Calculations on a freestanding [001]-oriented nanowire, 0.82 nm in diameter, of HfSi$_2$ (hafnium disilicide) (Cmcm, No. 63) (periodic Hf$_4$Si$_8$ cell of 12 atoms, competing spin-unpolarized solution) with RPBE on rescaled r2SCAN geometries (remark: functionals differ widely on its moments) yield a relative energy per cell of 12 atoms (reference spin state: largest moment 0.31 μB, sum of moments 0.32 μB) of 0.018 eV.